Computed values

Q: What does DFT (r2SCAN) give for W<sub>4</sub>B<sub>4</sub>C<sub>3</sub> (P6<sub>3</sub>/mmc, hexagonal)?
A: The formation energy is -0.20 eV per atom.

Task: estimate the DFT (r2SCAN) result for Be<sub>3</sub>ZnPo<sub>4</sub> (R3m, rhombohedral) (remark: without LO-TO splitting).
Answer: highest zone-center phonon 458 cm⁻¹

Q: What does r²SCAN+rVV10, from the optical spectrum give for SrSnBi2 (P4/mmm)?
A: The plasma energy of the free electrons is 6.88 eV.

Task: estimate the r²SCAN+rVV10 result for InNbF<sub>6</sub> (R-3, rhombohedral).
Answer: density 3.81 g/cm³, energy above competing phases 32 meV/atom and cohesive energy 4.85 eV/atom